We ran r2SCAN on BaSn2O5 [C2/m] and found that its average volume per atom is 14.8 Å^3/atom.
We ran PBEsol on FePtF₆ [No. 148] and found that its average volume per atom is 12.9 Å^3/atom.
We ran rev-vdW-DF2 on ordered Ge₀.₈Si₀.₂C [No. 160] (under an applied pressure of 2 GPa) and found that its average volume per atom is 12.4 Å^3/atom.
When ScPt6Ag [P4/mmm] (-0.8% biaxial strain in the (001) plane) is calculated with MACE-MPA-0 (machine-learned potential), the average volume per atom is 16.0 Å^3/atom.